Compound & Space group & System & Theory & Remark & Result & observed \\
\hline
ordered InP$_{0.5}$As$_{0.5}$ & P-4m2 & - & HSE06 & - & calculated E$_{g}$ (direct) 0.634 eV & - \\
SbPS$_{2}$Se$_{2}$ & P1 & - & DD-r²SCANH & - & calculated E$_{g}$ (direct) 1.956 eV & - \\
Cd$_{2}$RbCsSbAs & P4mm & - & LDA & doubtful: it includes the strain energy of another functional's geometry & configurational energy (Imm2 ordering taken as zero) 4.077 meV/atom & - \\
Au$_{2}$AgK$_{2}$FrP$_{2}$ & C2/m & - & HSE06 & - & calculated E$_{g}$ (direct) 1.548 eV; median optical transition energy 4.405 eV & - \\
Ga$_{4}$Co$_{8}$NbTa$_{3}$ & Pm-3m & ↑↓↑↓ spin stacking of (110) planes & MS-B86bl & - & maximum atom-resolved spin moment 0.989 μ_B & - \\
AgSbS$_{16}$F$_{6}$ & C2/c & at a pressure of 2 GPa & r²SCAN+D3(BJ) & - & hole effective mass (harmonic mean over directions) 2.218 m_e & - \\
PdAg$_{3}$PtNb & P1 & - & r2SCAN & - & density ρ 12.08 g/cm³; nearest-neighbor distance averaged over all atoms 2.730 Å; a-axis lattice constant 5.514 Å; unit-cell parameter b 5.532 Å; unit cell dimension c 6.765 Å & - \\
RuV$_{10}$ & C2/m & (001) plane strained biaxially by +2%, remaining dimensions unchanged & PET-OMat-S (machine-learned potential) & - & total energy per atom referenced to zero strain 12.45 meV/atom; average in-plane normal stress (+ tensile, − compressive) 7.157 GPa & - \\
InCoZrMg & F-43m & - & r²SCAN+rVV10 & - & heat of formation -0.13 eV/atom & - \\
Pb4ZnSeTe4 & Cm & - & r2SCAN & - & bulk modulus B$_{0}$ 20 GPa & - \\
3R-TaS2 & R3m & -1% biaxial strain in the (0001) plane & rev-vdW-DF2 & - & density of electronic states g(E) within roughly 0.2 eV on either side of the Fermi level 0.760 states/eV per atom; mean Fermi speed 2.669 10⁵ m/s; total energy per atom referenced to zero strain 3.339 meV/atom; average in-plane normal stress (+ tensile, − compressive) -2.724 GPa & - \\
AuCo$_{3}$Hf$_{4}$ & Pm & - & HSE06 & - & calculated bandgap 0.00 eV & - \\
GaAl7N2As6 & Pm & - & PBEsol & - & V/N 19.4 Å3/atom & - \\
Sn$_{4}$Mg$_{4}$Te$_{3}$SSe$_{4}$ & P1 & - & GLLB-SC & - & calculated E$_{g}$ (direct) 1.573 eV & - \\
ZrTaCSn & P3m1 & P3m1 atomic arrangement with 17% mixed pairs & PBEsol & - & density of electronic states g(E) within roughly 0.4 eV on either side of the Fermi level 0.443 states/eV per atom & - \\
Y2FeAu & P4/mmm & +1.5% biaxial strain in the (001) plane & WC & - & V/N 20.8 Å3/atom & - \\
ordered GeSe$_{0.5}$Te$_{0.5}$ & - & two-dimensional crystal, biaxial strain ε$_{∥}$ = -1.5% & N12-SX & doubtful: it relaxed to a cell whose proportions differ from the given one's by over 8% & valence band maximum below the vacuum level 4.08 eV & - \\
BiCu$_{2}$NdO$_{2}$Se$_{2}$ & P4mm & - & HISS & - & maximum atom-resolved spin moment 2.961 μ_B & - \\
Al$_{7}$Ni$_{2}$Nb$_{2}$Ta & Cm & - & LDA+SOC & - & density of electronic states g(E) within roughly 0.4 eV on either side of the Fermi level 0.616 states/eV per atom & - \\
Bi$_{2}$SnHg & P4/mmm & - & LAK & - & calculated bandgap 0.00 eV & - \\
MgK$_{2}$Rb$_{2}$P$_{2}$ & R-3m & constrained to the Rb$_{2}$K$_{2}$CdP$_{2}$ lattice & PBEsol & - & bulk modulus B$_{0}$ 16 GPa & - \\
rock-salt ErP & - & (110) plane strained biaxially by +3.6%, remaining dimensions unchanged & WC & not the ground state; doubtful: the run may have ended in a false, metastable or unconverged electronic or spin state & density of electronic states g(E) within roughly 0.2 eV on either side of the Fermi level 8.555 states/eV per atom; mean Fermi speed 0.350 10⁵ m/s; spin polarization P close to the Fermi level -95.89 %; maximum atom-resolved spin moment 2.655 μ_B & unstrained ErP (Fm-3m): ordered moment = 5.7 μB (for Er) \\
SnSrP$_{2}$O$_{8}$ & C2/m & - & r²SCAN-L & - & calculated bandgap 4.21 eV & SnSrP2O8 (phase not stated): optical gap = 3.76 eV (UV absorption edge, UV-Vis absorption) \\
Li2CeN2 & P-3m1 & - & TM & - & V/N 11.9 Å3/atom & - \\